Simulation summary

the gas-phase reaction W(OEt)6 → WH(OEt)5 + MeCHO | PBE0-D3(BJ) (remark: not checked against measurements) | reaction enthalpy ΔHr at T = 298 K: 160.4 kJ mol⁻¹ | ΔS of reaction at T = 298 K and p = 1 bar: 187 J/(mol K)